First-principles data

Calculations on CaCu2 (Imma) (element: H) with r2SCAN meta-GGA yield a calculated E$_g$ (H-filled) of 0.00 eV.